First-principles data

The silicon-oxygen pair (Si(Hf)–Oᵢ) in hafnium oxide [Pca2₁] (charge -1, spin 1/2, about C1 symmetry, nucleus: Hf with 7 O at 2.03 to 2.21 Å, 3.42 Å from the atom with the most spin) was studied in HSE06 (remark: this charge is never the stable one; the electron may be partly the host's own; the isotropic part lacks core polarization), where its principal ¹⁷⁷Hf hyperfine value (smallest in size) equals -6.42 MHz, its principal ¹⁷⁷Hf hyperfine value (middle in size) equals -9.94 MHz and its principal ¹⁷⁷Hf hyperfine value (largest in size) equals -10.7 MHz.